Calculated properties

## am-InGaZnO₄, nearest metal to an H on metal at interstitial H (charge -1)
HSE06 ΔSCF on r2SCAN geometries results
remark: not checked against measurements; a learned potential made the glass; some sites aren't minima in HSE06; some sites include a lasting rearrangement of the glass; most sites probably have a lower form
1σ scatter in ΔEB(Ga 2p) over 17 sites where the atom is Ga: 0.26 eV